Formula  Symmetry  Method  Calculated E_gap [eV]
hexagonal HfAuAl  P6_3/mmc  HSE12  0.00